## TeSe (P4/mmm)
r²SCAN+D3(BJ) results
remark: doubtful: it includes the strain energy of another functional's geometry
energy of mixing from Te and Se in the Cmmm structure: -14.00 meV/atom

## TeSe3 (Cmmm, No. 65)
PET-OMat-S (machine-learned potential) results
energy of mixing from Te and Se in the Cmmm structure: -31.86 meV/atom

## Te5Se3 (I4/mmm)
PET-OMat-S (machine-learned potential) results
remark: doubtful: the cell and its end members may not have kept one structure
energy of mixing from Te and Se in the Cmmm structure: -23.80 meV/atom